First-principles data

Within r2SCAN+rVV10, rutile TiO2 ((001) film strained 25% of the way to the lattice of WO2, space group I-4, the ideal rutile cell's axes a ≤ b) (remark: not checked against measurements; its symmetry isn't settled; from finite fields, so perhaps 2-3% low) is found to have an optical permittivity along a of 6.06, an optical permittivity along b of 6.06 and an optical permittivity along c of 7.55.
rutile TiO2 with 1 Nd for Ti and 1 F for O in 8 formula units (lowest arrangement found, stress-free, space group P1, the ideal rutile cell's axes a ≤ b) was studied in DFT (PBEsol) (remark: the same calculation in PBEsol on the r2SCAN+rVV10 structure missed its lab check; the rutile cell is partly reconstructed), where its optical permittivity along a equals 5.48, its optical permittivity along b equals 5.43 and its optical permittivity along c equals 6.25.
Within PBEsol on r2SCAN+rVV10 geometries, perovskite SrTiO3 with 4 Sr replaced by Ca in a supercell of 8 formula units (one quasi-random cell, (001) film clamped to the lattice of SrMoO3, space group Pm, pseudocubic axes a ≤ b) (remark: this method missed its lab check; for one orientation of the dopants) is found to have an optical permittivity along a of 5.27, an optical permittivity along b of 5.54 and an optical permittivity along c of 5.86.
anatase-phase TiO2 with 1 Ti replaced by Y and 1 O replaced by F in a cell of 16 formula units (lowest arrangement found, stress-free, space group Pm, the ideal anatase cell's axes a ≤ b) was studied in DFT-LDA (remark: the same calculation in PBEsol on the r2SCAN+rVV10 structure missed its lab check; its symmetry isn't settled), where its optical permittivity along a equals 6.34, its optical permittivity along b equals 6.56 and its optical permittivity along c equals 5.96.